Calculated properties

## amorphous InGaZnO4 quenched at 270 K/ps, O atom (bonded to 1 In and 3 Zn; 3.92 Å from the defect) at an O vacancy (charge 0; the missing O was bonded to 1 In and 3 Zn; nearest metals In at 1.4 Å, Zn at 1.7 Å, Zn at 2.1 Å, Zn at 2.4 Å and Ga at 3.7 Å)
LAK on r²SCAN geometries results
remark: such values missed their lab check; a learned potential made the glass
quadrupole coupling C_Q of ¹⁷O: 2.64 MHz

## amorphous In-Ga-Zn oxide (In:Ga:Zn = 5:1:3), O atom (bonded to 3 In; 1.74 Å from the defect) at interstitial H (charge +1; as a hydroxyl; nearest metals Zn at 2.4 Å, In at 2.5 Å, In at 2.8 Å, In at 3.0 Å and In at 3.1 Å)
r²SCAN results
remark: such values missed their lab check; a learned potential made the glass
quadrupole coupling C_Q of ¹⁷O: -3.39 MHz
field-gradient asymmetry η: 0.69

## amorphous In-Zn-O with In:Zn = 1:1, O atom (bonded to 2 In and 1 Zn at 1.95 to 2.11 Å), defect-free, quenched sample 1
LAK on r²SCAN geometries results
remark: such values missed their lab check; a learned potential made the glass
quadrupole coupling C_Q of ¹⁷O: 3.15 MHz

## amorphous Ga-Zn oxide (Ga:Zn = 1:5), O atom (bonded to 1 Ga and 2 Zn; 2.87 Å from the defect) at an O vacancy (charge 0; the missing O was bonded to 1 Ga and 2 Zn; nearest metals Ga at 1.6 Å, Zn at 1.7 Å, Zn at 2.4 Å, Zn at 2.8 Å and Zn at 2.8 Å)
HSE06 on r²SCAN geometries results
remark: such values missed their lab check; a learned potential made the glass; the sign means little, as η is near 1
quadrupole coupling C_Q of ¹⁷O: 3.59 MHz

## amorphous In-Ga-Zn oxide (In:Ga:Zn = 2:3:1), O atom (bonded to 3 Ga; 2.62 Å from the defect) at an O vacancy holding one H (charge +1; as H on metal; the missing O was bonded to 1 In, 2 Ga and 1 Zn; nearest metals Ga at 2.0 Å, Ga at 2.2 Å, Zn at 2.2 Å, In at 2.6 Å and Ga at 2.9 Å)
r²SCAN results
remark: such values missed their lab check; a learned potential made the glass; includes a lasting rearrangement of the glass
quadrupole coupling C_Q of ¹⁷O: 6.01 MHz
field-gradient asymmetry η: 0.35

## amorphous In-Ga-Zn oxide (In:Ga:Zn = 4:2:3), O atom (bonded to 2 In and 1 Ga; to 3 In and 1 Ga without the defect; 2.46 Å from the defect) at an O vacancy (charge +2; the missing O was bonded to 4 In; nearest metals In at 2.3 Å, In at 2.3 Å, In at 2.6 Å, In at 2.6 Å and In at 3.3 Å)
HSE06 on r²SCAN geometries results
remark: such values missed their lab check; a learned potential made the glass; the sign means little, as η is near 1
quadrupole coupling C_Q of ¹⁷O: 4.41 MHz

## amorphous form of Ga2O3, O atom (bonded to 3 Ga; 3.20 Å from the defect) at an O vacancy holding one H (charge +1; as H on metal; the missing O was bonded to 3 Ga; nearest metals Ga at 1.7 Å, Ga at 2.5 Å, Ga at 2.6 Å, Ga at 3.6 Å and Ga at 3.6 Å)
r²SCAN results
remark: such values missed their lab check; a learned potential made the glass; includes a lasting rearrangement of the glass
quadrupole coupling C_Q of ¹⁷O: 5.94 MHz
field-gradient asymmetry η: 0.60

## amorphous In-Zn-O with In:Zn = 1:2, O atom (bonded to 2 In and 2 Zn; 2.85 Å from the defect) at an O vacancy holding one H (charge -1; as H on metal; the missing O was bonded to 1 In and 2 Zn; nearest metals Zn at 1.8 Å, Zn at 2.0 Å, In at 2.2 Å, In at 3.2 Å and Zn at 3.3 Å)
LAK on r²SCAN geometries results
remark: such values missed their lab check; a learned potential made the glass; it may ionize in a larger cell; metals trap two of the electrons, and in HSE06 such forms are almost never as stable as charge +1
quadrupole coupling C_Q of ¹⁷O: -3.82 MHz

## amorphous InGaZnO_x (In/Ga/Zn molar ratio 5/1/6), O atom (bonded to 1 In and 3 Zn at 1.99 to 2.11 Å), defect-free, quenched sample 4
HSE06 on r²SCAN geometries results
remark: such values missed their lab check; a learned potential made the glass
quadrupole coupling C_Q of ¹⁷O: -2.62 MHz

## amorphous In-Ga-Zn oxide (In:Ga:Zn = 1:3:2), O atom (bonded to 2 Ga and 1 Zn at 1.82 to 1.99 Å), defect-free, quenched sample 4
HSE06 on r²SCAN geometries results
remark: such values missed their lab check; a learned potential made the glass
quadrupole coupling C_Q of ¹⁷O: 5.49 MHz

## amorphous In-Ga-Zn oxide (In:Ga:Zn = 3:1:2), O atom (of a hydroxyl; neighbours In at 2.13 Å (which has 5 O), In at 2.16 Å (6 O); H at 0.973 Å; 0.97 Å from the defect) at interstitial H (charge +1; as a hydroxyl; nearest metals In at 2.6 Å, In at 2.7 Å, Ga at 2.9 Å, In at 3.0 Å and Ga at 3.1 Å)
LAK on r²SCAN geometries results
remark: such values missed their lab check; a learned potential made the glass
quadrupole coupling C_Q of ¹⁷O: -6.52 MHz
field-gradient asymmetry η: 0.47

## amorphous In-Ga-Zn oxide (In:Ga:Zn = 1:1:4), O atom (bonded to 4 Zn; to 3 Zn without the defect; 3.60 Å from the defect) at an O vacancy holding two H (charge 0; as two H on metals; the missing O was bonded to 4 Zn; nearest metals Zn at 1.9 Å, Zn at 2.0 Å, Zn at 2.1 Å, Zn at 2.1 Å and Zn at 3.7 Å)
HSE06 on r²SCAN geometries results
remark: such values missed their lab check; a learned potential made the glass; includes a lasting rearrangement of the glass; the sign means little, as η is near 1
quadrupole coupling C_Q of ¹⁷O: 1.80 MHz

## amorphous In2O3, O atom (bonded to 4 In; 3.37 Å from the defect) at interstitial H (charge +1; as a hydroxyl; nearest metals In at 2.6 Å, In at 2.8 Å, In at 2.9 Å, In at 3.2 Å and In at 3.3 Å)
HSE06 on r²SCAN geometries results
remark: such values missed their lab check; a learned potential made the glass
quadrupole coupling C_Q of ¹⁷O: -1.23 MHz

## amorphous In-Ga oxide (In:Ga = 1:1), O atom (bonded to 3 In and 1 Ga at 2.08 to 2.16 Å), defect-free, quenched sample 2
r²SCAN with semicore states results
remark: such values missed their lab check; a learned potential made the glass
quadrupole coupling C_Q of ¹⁷O: 2.28 MHz

## amorphous Ga-Zn oxide (Ga:Zn = 1:1), O atom (bonded to 2 Ga and 1 Zn; to 1 Ga and 2 Zn without the defect; 1.85 Å from the defect) at an O vacancy (charge 0; the missing O was bonded to 2 Ga and 1 Zn; nearest metals Ga at 1.4 Å, Zn at 1.8 Å, Ga at 2.1 Å, Ga at 3.3 Å and Zn at 3.3 Å)
r²SCAN results
remark: such values missed their lab check; a learned potential made the glass
quadrupole coupling C_Q of ¹⁷O: 4.00 MHz
field-gradient asymmetry η: 0.07

## amorphous In-Zn-O with In:Zn = 1:3, O atom (bonded to 4 Zn at 1.92 to 2.04 Å), defect-free, quenched sample 1
HSE06 on r²SCAN geometries results
remark: such values missed their lab check; a learned potential made the glass
quadrupole coupling C_Q of ¹⁷O: -1.52 MHz

## amorphous InGaZnO_x (In/Ga/Zn molar ratio 1/1/2), O atom (bonded to 2 In and 2 Zn at 2.00 to 2.40 Å), defect-free, quenched sample 2
LAK on r²SCAN geometries results
remark: such values missed their lab check; a learned potential made the glass
quadrupole coupling C_Q of ¹⁷O: -1.94 MHz

## amorphous Ga-Zn-O with Ga:Zn = 2:1, O atom (bonded to 2 Ga and 1 Zn; 3.22 Å from the defect) at an O vacancy holding one H (charge -1; as H on metal; the missing O was bonded to 2 Ga and 1 Zn; nearest metals Ga at 1.3 Å, Ga at 2.0 Å, Zn at 2.1 Å, Ga at 3.1 Å and Ga at 3.3 Å)
r²SCAN results
remark: such values missed their lab check; a learned potential made the glass; metals trap two of the electrons, and in HSE06 such forms are almost never as stable as charge +1; the sign means little, as η is near 1
quadrupole coupling C_Q of ¹⁷O: -4.62 MHz
field-gradient asymmetry η: 0.97

## amorphous InGaZnO_x (In/Ga/Zn molar ratio 2/1/1), O atom (bonded to 2 In, 1 Ga and 1 Zn; 3.55 Å from the defect) at interstitial H (charge -1; as a hydroxyl; nearest metals Zn at 2.5 Å, Ga at 2.8 Å, In at 2.8 Å, In at 3.0 Å and In at 3.0 Å)
HSE06 on r²SCAN geometries results
remark: such values missed their lab check; a learned potential made the glass; it may ionize in a larger cell; metals trap two of the electrons, and in HSE06 such forms are almost never as stable as charge +1
quadrupole coupling C_Q of ¹⁷O: -3.92 MHz

## amorphous In-Ga-Zn oxide (In:Ga:Zn = 1:3:6), O atom (bonded to 2 In and 1 Zn; 3.19 Å from the defect) at an O vacancy holding one H (charge +1; as H on metal; the missing O was bonded to 1 Ga and 3 Zn; nearest metals Ga at 1.7 Å, Zn at 2.1 Å, Zn at 2.4 Å, Zn at 2.8 Å and Zn at 3.3 Å)
r²SCAN results
remark: such values missed their lab check; a learned potential made the glass
quadrupole coupling C_Q of ¹⁷O: 5.90 MHz
field-gradient asymmetry η: 0.30

## amorphous InGaZnO_x (In/Ga/Zn molar ratio 10/1/1), O atom (bonded to 3 In; to 4 In without the defect; 3.26 Å from the defect) at interstitial H (charge -1; as a hydroxyl; nearest metals In at 2.5 Å, In at 2.8 Å, In at 2.8 Å, Ga at 2.8 Å and Zn at 2.9 Å)
r²SCAN results
remark: such values missed their lab check; a learned potential made the glass; it may ionize in a larger cell; metals trap two of the electrons, and in HSE06 such forms are almost never as stable as charge +1; includes a lasting rearrangement of the glass
quadrupole coupling C_Q of ¹⁷O: 2.32 MHz
field-gradient asymmetry η: 0.61

## amorphous In-Ga oxide (In:Ga = 1:5), O atom (bonded to 2 In and 2 Ga; 3.66 Å from the defect) at an O vacancy (charge +2; the missing O was bonded to 3 Ga; nearest metals Ga at 2.0 Å, Ga at 2.1 Å, Ga at 2.5 Å, In at 3.0 Å and Ga at 3.3 Å)
LAK on r²SCAN geometries results
remark: such values missed their lab check; a learned potential made the glass
quadrupole coupling C_Q of ¹⁷O: 1.71 MHz

## amorphous InGaZnO_x (In/Ga/Zn molar ratio 4/1/1), O atom (bonded to 3 In; 3.09 Å from the defect) at interstitial H (charge -1; as a hydroxyl; nearest metals Ga at 2.5 Å, Zn at 2.7 Å, In at 2.7 Å, Zn at 3.1 Å and In at 3.2 Å)
r²SCAN results
remark: such values missed their lab check; a learned potential made the glass; it may ionize in a larger cell; metals trap two of the electrons, and in HSE06 such forms are almost never as stable as charge +1
quadrupole coupling C_Q of ¹⁷O: 5.72 MHz
field-gradient asymmetry η: 0.24